Simulation summary

bcc Rb was studied in r²SCAN, where its D(E) averaged from about 0.2 eV below to about 0.2 eV above E_F equals 0.823 states/eV per atom and its average electron speed at the Fermi level equals 8.239 10⁵ m/s.
Within HSE06+D3(BJ), rhombohedral Sn₂VS₆ in R-3 (on the lattice of ZrSn2S6) is found to have a D(E) averaged from about 0.2 eV below to about 0.2 eV above E_F of 0.262 states/eV per atom.
WC-type ZrTe was studied in r2SCAN+SOC, where its D(E) averaged from about 0.2 eV below to about 0.2 eV above E_F equals 0.142 states/eV per atom.
Within r²SCAN, cubic Pd₇Co in Fm-3m (remark: doubtful) is found to have a D(E) averaged from about 0.2 eV below to about 0.2 eV above E_F of 0.955 states/eV per atom.